{"compound": "Ra2LuBiO6", "space_group": "Fm-3m", "method": "PET-MAD-S 1.6 (machine-learned potential)", "remark": "without LO-TO splitting", "maximum zone-center phonon frequency (no LO-TO splitting) [1/cm]": 656}
{"compound": "ordered Cd0.5Zn0.5GeBi2", "space_group": "I-4", "system": "-3% biaxial strain in the (001) plane", "method": "MACE-MPA-0 (machine-learned potential)", "lowest q = 0 optical phonon frequency ν_opt (minus sign if imaginary) [1/cm]": 17.15}
{"compound": "MgB2GeN4", "space_group": "I-42m", "system": "+1.2% uniaxial strain along [100]", "method": "DFT (r2SCAN)", "remark": "without LO-TO splitting", "maximum zone-center phonon frequency (no LO-TO splitting) [1/cm]": 934}
{"compound": "A15 Cr3Si", "system": "-3.6% biaxial strain in the (110) plane", "method": "hybrid DFT (HSE06)", "lowest q = 0 optical phonon frequency ν_opt (minus sign if imaginary) [1/cm]": 226.0}
{"compound": "CaSnPbTe3", "space_group": "Imm2", "method": "DFT (r2SCAN)", "average volume per atom [Å³ per atom]": 33.5}
{"compound": "ordered In0.25Ga0.75P0.5Sb0.5", "space_group": "R3m", "system": "on the lattice of InGa3As2Sb2", "method": "DFT (r2SCAN)", "average nearest-neighbor distance ⟨dNN⟩ [Å]": 2.529, "mean bond length between the P site and its 4 nearest neighbours [Å]": 2.510}
{"compound": "ordered Mg0.4Zn0.6Se", "space_group": "R3m", "method": "DFT (PBEsol)", "electron effective mass m* [m_0]": 0.12}
{"compound": "MnNiO2", "space_group": "Cmmm", "system": "at 12 GPa", "method": "SevenNet-0 (machine-learned potential)", "lowest q = 0 optical phonon frequency ν_opt (minus sign if imaginary) [1/cm]": -114.6}